First-principles data

- a free-standing (011) film of 8 cation layers cut from non-polar orthorhombic (Pbcn) HfO2, indexed on a 4.9 × 5.7 × 5.2 Å cell, with 3 H2O taken up on each face per 38 Å² cell: PBEsol on r2SCAN+rVV10 geometries (remark: the same calculation in r2SCAN+rVV10 missed its lab check) specific surface energy (mean of both faces, relative to the crystal and free H2O at 0 K) -0.2 J m⁻², ΔE per adsorbed H2O with respect to the clean film (negative when adsorption is favored) -1.505 eV